Simulation summary

- the gas-phase dissociative ionization e⁻ + AsMe2(SMe) → AsMe2⁺ + SMe + 2 e⁻: CCSD(T)//ωB97X-D3(BJ) (remark: not checked against measurements) 0 K thermochemical limit for the reaction 10.47 eV